DFT results

Calculations on interstitial Fe in monoclinic ZrO2 [P21/c] with r2SCAN with HSE06 band edges (remark: a lower state may be missing; less sure for a partly filled d or f shell; an unsure finite-size correction; the host's gap may be too narrow) yield a transition level above valence band (+4/+3) of 0.65 eV and a transition level below conduction band (+4/+3) of 4.56 eV. Calculations on H impurity at the (11-24) symmetric tilt boundary with [1-100] tilt axis in hexagonal close-packed Ru (one solute atom per 0.65 nm²) with RPBE (remark: only its sign in r2SCAN was checked against measurements) yield a Rice-Wang change in the work of separation per solute atom (negative if embrittling) (solute at its most stable site on either fracture surface) of -0.50 eV. With RPBE on r2SCAN geometries, we obtain for Li on Ta's site in amorphous TaN (mean over sites) (remark: not checked against measurements; a learned potential made the glass; some hops end in hardly any well; sites were chosen for an easy hop of the host's atom) a barrier to hop into a neighbouring Ta vacancy of 0.17 eV. Calculations on a F-for-O substitution in indium gallium zinc oxide (ZnInGaO4) [R3m] (ordered model, (1 Ga + 3 Zn)-coordinated O site, charge +1, no free-carrier scattering, 1e20 defects/cm³, averaged over directions) with HSE06 (partly with r2SCAN force constants) + T-matrix and Boltzmann transport (remark: the same calculation in r2SCAN missed its lab check on dopants that give free carriers; the defect's scattering is probably a little low; the real, disordered material conducts heat much less well) yield a lattice thermal conductivity at 300 K (free paths limited by boundaries to 20 nm) of 5.34 W/(m K), a lattice thermal conductivity at 300 K (free paths limited by boundaries to 100 nm) of 9.18 W/(m K) and a lattice thermal conductivity at 300 K (free paths limited by boundaries to 1000 nm) of 15.3 W/(m K). With r2SCAN on HSE06 geometries, we obtain for Pt at a substitutional site in silicon (Si) (charge -1, spin 1/2, about C1 symmetry, nucleus: Si with 1 Pt at 2.31 Å and 3 Si at 2.31 to 2.41 Å, 2.31 Å from the atom with the most spin) (remark: not the lowest state that a search found; the ground state is unsure; rough, as it's sensitive to the k-mesh; the isotropic part lacks core polarization) an isotropic ²⁹Si hyperfine coupling a of 34.5 MHz and an axial ²⁹Si hyperfine coupling b (A∥ = a + 2b) of 2.68 MHz. Calculations on the etch step (*O)3Si(CH3) + HF(g) + HF(g) → (*O)2SiF(CH3) + *OH + HF(g) (HF breaking the Si-O back bond, with a second HF as the proton's relay) on a-SiO2 with 4.1 Si-CH3 groups/nm² (at the Si that starts bonded to O at 1.62, O at 1.64, O at 1.67 and C at 1.85 Å, whose 1.62 Å bond breaks, 1.45 nm² cell) with rev-vdW-DF2//r2SCAN+rVV10 (remark: not checked against measurements; a better way to the gas may need less; may include the release of crowding strain; one patch of a glass that a learned potential made; one site of one small amorphous model) yield a desorption energy of the gaseous product of 0.36 eV. Calculations on surface decomposition of CO2* to CO* + O* on the Al termination of Al3Ta(110) with r2SCAN+rVV10//rev-vdW-DF2 (remark: the same calculation in rev-vdW-DF2 missed its lab check; the saddle has no imaginary mode on a rigid slab) yield an activation barrier from the adsorbed reactant of 0.20 eV and an energy of the transition state relative to the gas-phase reactant of -0.83 eV. Calculations on gaseous MoCl5(SMe2) (name: pentachloro(dimethyl sulfide)molybdenum) with binary-encounter-Bethe (BEB) theory on Hartree-Fock orbitals with an ωB97M-V threshold (remark: not checked against measurements; its ionization threshold is unsure; Hartree-Fock's electronic state may differ from DFT's) yield a total electron-impact ionization cross section at 70 eV of 28.1 Å², a total electron-impact ionization cross section at 100 eV of 27.1 Å², a total electron-impact ionization cross section at 200 eV of 21.2 Å², a total electron-impact ionization cross section at 500 eV of 12.3 Å² and a total electron-impact ionization cross section at 1000 eV of 7.40 Å².